Ga4AsPSb2 [Pm]
functional: PET-MAD-S 1.6 (machine-learned potential)
softest optical mode frequency at q = 0 (negative if unstable): 62.78 cm-1

SrAl2Si2 [P-3m1], +2% uniaxial strain along [0001]
functional: r2SCAN meta-GGA
softest optical mode frequency at q = 0 (negative if unstable): 110.9 cm-1

PtS2 [P-3m1], -0.5% [11-20] uniaxial strain
functional: GFN1-xTB (tight binding)
softest optical mode frequency at q = 0 (negative if unstable): -266.8 cm-1

W2MoSi6 [C222], +1.5% biaxial strain in the (100) plane
functional: PET-OMAD-S (machine-learned potential)
softest optical mode frequency at q = 0 (negative if unstable): 137.3 cm-1

K4LiInF8 [C2/m]
functional: PET-MAD-S 1.6 (machine-learned potential)
softest optical mode frequency at q = 0 (negative if unstable): 39.03 cm-1

Cu2PF [P-4m2]
functional: DFT (PBE)
softest optical mode frequency at q = 0 (negative if unstable): -36.67 cm-1

Al2S3 [R-3c]
functional: DFT (PBE)
softest optical mode frequency at q = 0 (negative if unstable): 164.2 cm-1

K2Mg2SbBi [P4mm]
functional: DFT (PBE)
softest optical mode frequency at q = 0 (negative if unstable): 62.65 cm-1

ZrTiSi2 [Pmmn]
functional: PET-OMat-S (machine-learned potential)
softest optical mode frequency at q = 0 (negative if unstable): 43.70 cm-1

lonsdaleite Ge, ε = +3% along [11-20], all other strain components zero
functional: rev-vdW-DF2
softest optical mode frequency at q = 0 (negative if unstable): 47.51 cm-1

In3SbP2 [I-4m2], -0.5% (110) biaxial strain
functional: LDA+SOC
softest optical mode frequency at q = 0 (negative if unstable): 41.77 cm-1

wurtzite CdS [P63mc], +2% biaxial strain in the (0001) plane
functional: DFT (PBE)
softest optical mode frequency at q = 0 (negative if unstable): 47.64 cm-1